| formula | case | method | remark | result |
|---|---|---|---|---|
| reconstructed clean C54-TiSi2(001) after adsorption of 15.3 S per nm² | cell area 1.57 nm² | r2SCAN+rVV10 | a rebuilt layer, which a real surface needn't reach | vacuum level relative to the Fermi level 5.02 eV; ΔΦ relative to the unmodified surface 0.52 eV |
| Sc,H-codoped polar orthorhombic Hf0.5Zr0.5O2 (Pca2₁) with Sc on 3.12% of cation sites and H on 1.56% of anion sites | relaxed lattice parameters and positions (zero stress), one Zr16Hf15ScO63H SQS, no configurational averaging | DFT (r2SCAN) | - | tr(ε^S)/3 (static, relative) 23.5; κ along the long axis a (static, fixed strain) 20.4; κ along b (static, fixed strain) 25.2; ε_c at fixed strain (static, polar axis) 24.8 |